First-principles data

monoclinic Ge3 Ni2 O8 (space group No. 12), at a temperature of 600 K
functional: r2SCAN+U
lattice thermal conductivity κL of an individual 100 nm crystallite along the a axis: 3.6 W/mK
intragrain lattice thermal conductivity along b for a grain size of 100 nm: 6.5 W/mK
lattice thermal conductivity along the c axis within a single 100 nm grain: 6.7 W/mK

trigonal O1 Rb6 Te2 (space group No. 164), at a temperature of 300 K
functional: r2SCAN+rVV10
lattice thermal conductivity κL of an individual 100 nm crystallite along the a axis: 0.58 W/mK
intragrain lattice thermal conductivity along b for a grain size of 100 nm: 0.58 W/mK
lattice thermal conductivity along the c axis within a single 100 nm grain: 0.48 W/mK

orthorhombic manganese selenate (space group No. 63), at a temperature of 600 K
functional: r2SCAN+U
lattice thermal conductivity κL of an individual 100 nm crystallite along the a axis: 2.5 W/mK
intragrain lattice thermal conductivity along b for a grain size of 100 nm: 1.6 W/mK
lattice thermal conductivity along the c axis within a single 100 nm grain: 2.0 W/mK

orthorhombic Ba2 N3 V1 (space group No. 64), at a temperature of 300 K
functional: r²SCAN
lattice thermal conductivity κL of an individual 100 nm crystallite along the a axis: 2.6 W/mK
intragrain lattice thermal conductivity along b for a grain size of 100 nm: 1.1 W/mK
lattice thermal conductivity along the c axis within a single 100 nm grain: 1.6 W/mK